First-principles data

[RPBE ΔSCF on r2SCAN+rVV10 geometries] H/Ru(0001) (1 ML, fcc hollow), surface Ru atom (bonded to 2 H and 9 Ru, and to Br of the adsorbate; level with the adsorbate-free surface's top heavy atom; one of 3 alike) beside reacted Br2 (split into 2 × Br (on Ru)), at a coverage of 0.99/nm² (remark: other products may be lower): binding energy of the Ru 3d5/2 photoemission line (zero at the Fermi level, calibrated using one measured line) = 279.86 eV, Ru 3d5/2 core-level shift with respect to the substrate line = -0.13 eV
[r2SCAN ΔSCF on r2SCAN+rVV10 geometries] bare (110) face of RuAl, surface Ru atom (bonded to 6 Al and 4 Ru, and to C of the adsorbate; 0.1 Å above the adsorbate-free surface's top heavy atom; one of 2 alike) beside intact adsorbed thiophene, at a coverage of 1.00/nm² (remark: its lab check passed, but had no case like this; its calibration, in a metal, may not carry over; at best metastable, as a reacted form is lower): binding energy of the Ru 3d5/2 photoemission line (zero at the Fermi level, calibrated using one measured line) = 278.83 eV
[r2SCAN ΔSCF on r2SCAN+rVV10 geometries] surface of dried amorphous SiO2, with exposed Si atoms under strain and 1.4 free OH per square nanometre, Ru atom (bonded to H and 10 C) of intact adsorbed (2,4-dimethylpentadienyl)(ethylcyclopentadienyl)ruthenium, at a coverage of 0.69/nm² (remark: its lab check passed, but had no case like this; one small patch, and a learned potential made the glass; the surface is metastable, as it has a lower form; its calibration, in a metal, may not carry over; less sure for a transition metal in a compound): Ru 3d5/2 core ionization energy (relative to the vacuum level of the surface with no adsorbate, calibrated using one experimental peak) = 287.58 eV